{"formula": "IrRh4Zn", "sg": "#47", "xc": "r2SCAN", "reflectance (λ = 450 nm) [%]": 73, "reflectance (λ = 550 nm) [%]": 78, "reflectance (λ = 633 nm) [%]": 80, "reflectance (λ = 650 nm) [%]": 80}